First-principles data

compound & space group & case & method & result & measured \\
\hline
α-As2Se3 & - & Se-site I (site 2 of 3), 1 in 24 & r2SCAN+D3(BJ) & calculated widest gap near the Fermi level 0.574 eV; calculated gap between filled and empty levels 0.543 eV & undoped As2Se3 (P21/c): band gap 1.8 eV \\
Mg1 Ni1 Si1 & Pnma & (010) facet, 5.9 Å film & r2SCAN+rVV10 & calculated band gap 0.00 eV & - \\